A bismuth substitutional on silicon (Bi_{Si}) in wadsleyite-type Zn2SiO4 (1 in 4) was studied in r2SCAN+D3(BJ), where its substitution energy equals 6.98 eV. the YCuZn(10-10) surface (space group P-62m, #189) (6.1 Å film) was studied in r2SCAN+SOC (remark: doubtful: it includes the strain energy of another functional's geometry), where its surface energy equals 1.53 J/m2. Within r2SCAN-L, a tungsten substitutional on scandium (W_{Sc}) in ScS (space group P63/mmc, #194) (1 in 18) is found to have a density of states within about 0.4 eV of the Fermi level of 0.594 states/eV per atom. the Ta5Pd(110) surface (space group P4/mmm, #123) (9.3 Å film) was studied in EAM (force field), where its surface energy equals 1.87 J/m2. Within DFT-HSE06, the Hf3NiGe2(100) surface (space group Pnma, #62) (10.6 Å film) is found to have a calculated band gap of 0.00 eV. Within DFT-r2SCAN, the BaLa8Ir4(110) surface (space group C2/m, #12) (12.3 Å film) (remark: doubtful: it includes the strain energy of another functional's geometry) is found to have a surface energy of 0.85 J/m2. Within r2SCAN+SOC, the Zn2In3(100) surface (space group P4/mbm, #127) (10.8 Å film) is found to have a work function of 4.19 eV. Within DFT-r2SCAN, Br substituting for O (next to 2 Al and 1 V) in AlVO4 (space group Pnc2) (1 in 16) (remark: doubtful: differences from other cells or methods may come from unequal k-meshes, smearings or other settings) is found to have a largest spin moment on one atom of 0.765 μB. Neutral interstitial rhodium (Rh_{i}) in LaRhC2 (space group P41, #76) (32-atom cell, from the pure elements) was studied in DFT-r2SCAN, where its formation energy equals 1.68 eV. Within EV93, the (10-11) surface of α-quartz GeO2 (space group P3121) (6.9 Å film) is found to have an electron affinity of 5.15 eV. Within TM, Se substituting for B (3-fold site) in UFe2B6 (space group Immm) (1 in 18) is found to have a density of states within about 0.4 eV of the Fermi level of 0.676 states/eV per atom, a spin polarisation near the Fermi level of 22.93 %, a net spin moment of the cell of 6.722 μB and a largest spin moment on one atom of 1.609 μB. the arsenopyrite-type IrN2(010) surface (4.9 Å film) was studied in DFT (LDA), where its calculated band gap equals 0.00 eV. Within r2SCAN+D3(BJ)+SOC, a free-standing 2D crystal of SnPt3S2Se6 (space group Pm, #6) (1 layer) (remark: doubtful) is found to have an electron affinity of 4.68 eV. Within DFT-HSE06, the BaAg2SnS2Se2(100) surface (space group C2, #5) (8.2 Å film) is found to have an electron affinity of 3.64 eV. A gallium substitutional on tin (Ga_{Sn}) in Rb2SnAs2 (space group Ibam, #72) (10% Ga) was studied in DFT-PBEsol (remark: doubtful: the moment doesn't fit the electron count, so bands are partly filled on this k-mesh), where its calculated widest gap near the Fermi level equals 0.733 eV and its calculated gap between filled and empty levels equals 0.000 eV. Within DFT-r2SCAN, Be7FeCu8 (space group Cmmm) (middle pair) is found to have a shortest distance between the two Fe atoms of 3.796 Å. A free-standing 2D crystal of SnAt2 (space group P63mc, #186) (3 layers) was studied in rVV10, where its cleavage energy equals 0.31 J/m2. A magnesium substitutional on zinc (Mg_{Zn}) in ZnIn7 (space group Fm-3m, #225) (1 in 4) was studied in HISS (remark: doubtful), where its density of states within about 0.4 eV of the Fermi level equals 0.465 states/eV per atom. Within DFT-PBEsol, the (0001) surface of Ir3Rh3Pt (space group R-3) (8.8 Å film) is found to have a surface energy of 2.42 J/m2. Within r2SCANh, a neutral Pb-on-Sn antisite in MgPbSnS3 (space group P3m1) (24-atom cell) is found to have a calculated widest gap near the Fermi level of 0.771 eV and a calculated gap between filled and empty levels of 0.771 eV. Within DFT-HSE06, Ir5Rh4 (space group I4/mmm, #139) is found to have a density of states within about 0.2 eV of the Fermi level of 0.768 states/eV per atom. Within DFT-r2SCAN, a silver substitutional on nickel (Ag_{Ni}) in D011 NiAl3 (1 in 8) (remark: doubtful) is found to have a substitution energy of 2.22 eV. Within DFT-HSE06, the Zr3Ir2NiZnAl2(010) surface (space group Amm2, #38) (12.2 Å film) is found to have a work function of 4.07 eV. Within r2SCAN+SOC, Ir2Cu3Al3 (space group P3m1, #156) is found to have a density of states within about 0.2 eV of the Fermi level of 0.313 states/eV per atom.